Simulation summary

As2 Be4 Te1 (space group I-4m2); r²SCAN; modulus of rigidity: 57 GPa; Young's modulus: 136 GPa
Ge1 Si1 Te2 (space group R3m); HSE06; calculated E<sub>g</sub> (direct): 0.82 eV